At the revPBE level, a neutral Sb vacancy (next to 3 Al and 1 Ga) in trigonal AlGa2AsSb2 in P3m1 (24-atom supercell, referenced to the pure elements) (remark: doubtful: it includes the strain energy of another functional's geometry) shows an E_f of 2.63 eV.
At the SevenNet-0 (machine-learned potential) level, neutral Se on the W site (next to 2 S and 4 Se) in monoclinic W3NbS4Se4 in Pm (24-atom supercell, referenced to the pure elements) (remark: doubtful: it includes the strain energy of another functional's geometry) shows an E_f of 4.31 eV.
At the PBE level, neutral Mg on the Na site in tetragonal MgNaAs in P4/nmm (-2.4% biaxial (001) strain, 24-atom supercell, elemental reference states) shows an E_f of 1.12 eV.
According to BLYP, neutral Ta on the Pb site in orthorhombic TaScPb2O6 in Amm2 (30-atom supercell, referenced to the pure elements) (remark: doubtful: it includes the strain energy of another functional's geometry) has an E_f of 0.84 eV.
At the PBE+D3(BJ) level, a neutral In vacancy in beta-InSe in P63/mmc (under +1.5% of biaxial strain in the (0001) plane, 32-atom cell, In-rich) shows an E_f of 2.57 eV.
According to PET-MAD-S 1.6 (machine-learned potential), a neutral Th vacancy in ThPt2 in Fd-3m (24-atom cell, Pt-rich) has an E_f of -3.39 eV.
At the r2SCAN level, a neutral Si vacancy in alpha-cristobalite SiO2 in P41212 (24-atom cell, O-rich) shows an E_f of 7.53 eV.
According to PBE, a neutral S vacancy in NiAs-type TiS (36-atom host supercell, S-rich regime) (remark: doubtful: it includes the strain energy of another functional's geometry) has an E_f of 3.99 eV.
At the PBEsol level, a neutral N vacancy in trigonal ZrHfCN in P3m1 (36-atom supercell, referenced to the pure elements) shows an E_f of 2.62 eV.
At the MACE-MPA-0 (machine-learned potential) level, a neutral C vacancy in monoclinic Ti3CN2 in P2_1/m (24-atom supercell, referenced to the pure elements) shows an E_f of 1.35 eV.
At the MACE-MPA-0 (machine-learned potential) level, a neutral N vacancy (next to 4 In and 2 Y) in cubic In3YN4 in Pm-3m (32-atom supercell, referenced to the pure elements) shows an E_f of 0.85 eV.
At the LDA level, a neutral S vacancy (site 4 of 6) in monoclinic HgCd5S6 in Pm (24-atom supercell, referenced to the pure elements) (remark: doubtful: it includes the strain energy of another functional's geometry) shows an E_f of 2.53 eV.
At the r2SCAN+rVV10 level, a neutral Si vacancy (site 3 of 8) in HfTi7Si8 in Pm (32-atom cell, from the pure elements) (remark: doubtful: it includes the strain energy of another functional's geometry) shows an E_f of 2.74 eV.
According to LDA, a neutral Ga vacancy in InGaS2 in R3m (28-atom cell, from the pure elements) (remark: doubtful: it includes the strain energy of another functional's geometry) has an E_f of 2.43 eV.
According to PET-OMat-S+D3(BJ) (machine-learned potential), neutral Nb on the Li site (site 1 of 2) in rhombohedral NbTaLi2O6 in R3 (40-atom supercell, referenced to the pure elements) has an E_f of 2.67 eV.
According to PBEsol, a neutral O vacancy in cristobalite-type BAsO4 in I-4 (30-atom cell, from the pure elements) has an E_f of 2.30 eV.
At the PBE level, a neutral Mo vacancy in WMoN2 in Cmce (32-atom cell, from the pure elements) shows an E_f of 0.45 eV.
At the PBE+D3(BJ) level, neutral Zr on the Ti site in monoclinic TiZrSe4 in P2/m (24-atom supercell, referenced to the pure elements) shows an E_f of -0.67 eV.
At the MACE-MPA-0 (machine-learned potential) level, neutral Ge on the Te site in rhombohedral GeTe (32-atom host supercell, Te-rich regime) shows an E_f of 1.49 eV.
At the LDA level, a neutral Ti vacancy in trigonal MoTiS3Se in P3m1 (24-atom supercell, referenced to the pure elements) (remark: doubtful: it includes the strain energy of another functional's geometry) shows an E_f of 5.15 eV.
At the PET-OMAD-S (machine-learned potential) level, a neutral As vacancy (next to 3 Ga and 1 In) in orthorhombic Ga3InAs4 in Amm2 (32-atom supercell, referenced to the pure elements) shows an E_f of 2.28 eV.
According to PBE, a neutral interstitial O atom in trigonal Si2CGe in P3m1 (32-atom supercell, referenced to the pure elements) has an E_f of -1.93 eV.
According to WC, a neutral Mo vacancy in trigonal MoHfC in P3m1 (27-atom supercell, referenced to the pure elements) (remark: doubtful: it includes the strain energy of another functional's geometry) has an E_f of 4.17 eV.
According to PBE+D3(BJ), a neutral Se vacancy (site 3 of 4) in hexagonal MoW3Se8 in P-6m2 (36-atom supercell, referenced to the pure elements) has an E_f of 3.16 eV.
At the PBEsol level, a neutral B vacancy in calcite-type GaBO3 (40-atom supercell, referenced to the pure elements) shows an E_f of 10.55 eV.
According to PBEsol, a neutral Te vacancy in Cd4TeSe3 in P-43m (32-atom cell, from the pure elements) (remark: doubtful) has an E_f of 2.49 eV.
According to PBE, a neutral native O interstitial in monoclinic Mg2SiGeO6 in Cm (30-atom supercell, referenced to the pure elements) has an E_f of 1.03 eV.
At the rev-vdW-DF2 level, a neutral interstitial C atom in orthorhombic TiHfGe2Si2 in F222 (36-atom supercell, referenced to the pure elements) (remark: doubtful: it includes the strain energy of another functional's geometry) shows an E_f of 1.52 eV.
At the LDA level, a neutral F vacancy in NaAuF4 in I4/mcm (24-atom cell, from the pure elements) (remark: doubtful: it includes the strain energy of another functional's geometry) shows an E_f of 3.39 eV.
According to r2SCAN, a neutral S vacancy (next to 3 Hg and 1 Zn) in HgZnS2 in R3m (28-atom cell, from the pure elements) has an E_f of 0.83 eV.
At the PBEsol level, a neutral Zn vacancy in orthorhombic ZnMgSiO4 in I2_12_12_1 (28-atom supercell, referenced to the pure elements) shows an E_f of 6.59 eV.
At the LDA level, a neutral Si vacancy (site 4 of 10) in triclinic Ge2Si5 in P1 (28-atom host supercell, Si-rich regime) (remark: doubtful: it includes the strain energy of another functional's geometry) shows an E_f of 2.91 eV.